Task: estimate the RPBE at r²SCAN's lattice result for a defect pair of B incorporated on the Ga sublattice and Zn incorporated on the Ga sublattice in wurtzite GaN (charge -1, C1 symmetry, local vibrational mode: the 3rd highest of 8) (remark: may lie within the host's longitudinal optical band).
Answer: harmonic wavenumber ν̃ 744 cm-1

Q: What does r²SCAN+rVV10 give for the band of the bend of SiH bonded to three Si (mixed with the bend of SiH bonded to Ge and two Si; 2 modes per cell) at the reacting site after the step SiH2Cl2(g) → SiHCl2* + H* (at two bonded surface atoms (bare Ge and bare Ge)) on otherwise H-saturated Si(110) surface (simulation cell of 1.3 nm²) (remark: the product may have lower forms)?
A: The intensity-weighted band centre (harmonic) is 637 cm-1 and the harmonic band position after H → D exchange is 477 cm-1.

Task: estimate the rev-vdW-DF2 result for the band of the O-H stretch of weakly hydrogen-bonded OH bonded to three La (one mode per cell) on hydroxylated (0001) face of La2O3 in the hexagonal phase with an areal density of 10.0 OH per nm² (simulation cell of 1.2 nm²) (remark: such values missed their lab check in r2SCAN+rVV10; one of several forms of this termination).
Answer: band position (harmonic approximation) 3582 cm-1

Q: What does rev-vdW-DF2 give for the band of the O-H stretch of OH bonded to Si (2 modes per cell) at the reacting site before the step O-H* + Si(nPr)(OMe)3 → O-Si(nPr)(OMe)2* + MeOH on amorphous SiO2 with a surface OH density of 4.1 nm⁻² (simulation cell of 1.5 nm²) (remark: such values missed their lab check in r2SCAN+rVV10; one small patch, and a learned potential made the glass)?
A: The intensity-weighted band centre (harmonic) is 3717 cm-1.

Task: estimate the ωB97X-D3(BJ) result for gaseous PdF3⁻ (singlet, anion of: palladium trifluoride).
Answer: harmonic vibrational frequency of mode 1 of 6 (ascending order) 168 cm-1, harmonic vibrational frequency of mode 2 of 6 (ascending order) 201 cm-1, harmonic vibrational frequency of mode 3 of 6 (ascending order) 202 cm-1, harmonic vibrational frequency of mode 4 of 6 (ascending order) 484 cm-1, harmonic vibrational frequency of mode 5 of 6 (ascending order) 537 cm-1 and harmonic vibrational frequency of mode 6 of 6 (ascending order) 540 cm-1

Q: What does DFT-r2SCAN give for a defect pair of C incorporated on the O sublattice and a H interstitial defect in HfZrO4 in Pc (polar orthorhombic phase, Hf and Zr in alternate (001) planes, charge +3, at a 3-fold site of O, C1 symmetry, local vibrational mode: the 3rd highest of 5, a bend or wag of H across its bond to C) (remark: the structure may be metastable in r2SCAN)?
A: The harmonic wavenumber ν̃ is 1202 cm-1, the harmonic frequency with the defect's H replaced by D is 972 cm-1 and the harmonic vibrational wavenumber after ¹²C → ¹³C isotopic substitution of the defect's C is 1193 cm-1.

Task: estimate the HSE06 at r²SCAN's lattice result for the O self-interstitial in monoclinic Ga2O3 (charge +1, at a 3-fold site of O, C1 symmetry, local vibrational mode: the only one, mainly a stretch of O-O) (remark: its lab check passed, but had no case like this).
Answer: harmonic wavenumber ν̃ 1327 cm-1

Task: estimate the DFT-r2SCAN result for a defect pair of C incorporated on the O sublattice and Lu incorporated on the Hf sublattice in monoclinic HfO2 (charge +2, at a 3-fold site of O, C1 symmetry, local vibrational mode: the highest of 2, mainly a stretch of O-C) (remark: its lab check passed, but had no case like this).
Answer: harmonic wavenumber ν̃ 1074 cm-1, harmonic vibrational wavenumber after ¹²C → ¹³C isotopic substitution of the defect's C 1048 cm-1 and harmonic wavenumber after ¹⁶O → ¹⁸O isotopic substitution of one oxygen atom 1.37 Å from the defect's carbon 1054 cm-1

Task: estimate the PBEsol at r²SCAN's lattice result for a defect pair of a H interstitial defect and the N self-interstitial in wurtzite AlN (charge 0, C1 symmetry, local vibrational mode: the highest of 4, mainly a stretch of N-H).
Answer: harmonic wavenumber ν̃ 3116 cm-1

Task: estimate the ωB97X-D3(BJ) result for gaseous HfCl2Br⁺ (singlet, cation of: bromodichlorohafnium).
Answer: harmonic vibrational frequency of mode 1 of 6 (ascending order) 67 cm-1, harmonic vibrational frequency of mode 2 of 6 (ascending order) 89 cm-1, harmonic vibrational frequency of mode 3 of 6 (ascending order) 106 cm-1, harmonic vibrational frequency of mode 4 of 6 (ascending order) 313 cm-1, harmonic vibrational frequency of mode 5 of 6 (ascending order) 446 cm-1 and harmonic vibrational frequency of mode 6 of 6 (ascending order) 452 cm-1

Q: What does rev-vdW-DF2 give for the band of the in-plane vibration of H bonded to three Ru (the lower in wavenumber of 2 such; one mode per cell) at the reacting site after the step H2O → OH* + H* (H2O dissociates at a bond to H) on bare Ru(0001) (1.0 nm² cell) (remark: such values missed their lab check in r2SCAN+rVV10; the product may have lower forms)?
A: The band position (harmonic approximation) is 744 cm-1.

Q: What does rev-vdW-DF2 give for the band of the bend of OH bonded to two Al and Hf (mixed with the bend of OH bonded to two Al; the highest in wavenumber of 3 such; one mode per cell) at the reacting site after the step O-H* + O-HfCl3* → (O)2HfCl2* + HCl (earlier: HfCl4 binds at O-H and loses Cl as HCl) on (0001)-oriented α-Al2O3 with a hydroxylated surface (15.3 bridging OH sites/nm²) (simulation cell of 1.4 nm²) (remark: such values missed their lab check in r2SCAN+rVV10; the product may have lower forms)?
A: The band position (harmonic approximation) is 892 cm-1.

Task: estimate the HSE06 at r²SCAN's lattice result for Mg on Si's site next to interstitial H in beta-Si3N4 in P63/m (charge 0, Cs symmetry, local vibrational mode: the 3rd highest of 3 found about its light atoms, mostly of atoms other than the defect's H, in a phonon gap) (remark: its lab check passed, but had no case like this; may lie within the host's longitudinal optical band).
Answer: harmonic wavenumber ν̃ 769 cm-1

Task: estimate the ωB97X-D3(BJ) result for gaseous CrOBr (name: bromooxochromium).
Answer: harmonic vibrational frequency of mode 1 of 3 (ascending order) 126 cm-1, harmonic vibrational frequency of mode 2 of 3 (ascending order) 328 cm-1 and harmonic vibrational frequency of mode 3 of 3 (ascending order) 1016 cm-1

Task: estimate the HSE06 at r²SCAN's lattice result for a H interstitial defect in rock salt MgO (charge -1, Td symmetry, local vibrational mode: the only one, 3-fold degenerate).
Answer: harmonic wavenumber ν̃ 1717 cm-1

Task: estimate the ωB97X-D3(BJ) result for gaseous HONO⁺ (doublet, cation of: nitrous acid).
Answer: harmonic vibrational frequency of mode 1 of 6 (ascending order) 645 cm-1, harmonic vibrational frequency of mode 2 of 6 (ascending order) 654 cm-1, harmonic vibrational frequency of mode 3 of 6 (ascending order) 1102 cm-1, harmonic vibrational frequency of mode 4 of 6 (ascending order) 1363 cm-1, harmonic vibrational frequency of mode 5 of 6 (ascending order) 1915 cm-1 and harmonic vibrational frequency of mode 6 of 6 (ascending order) 3547 cm-1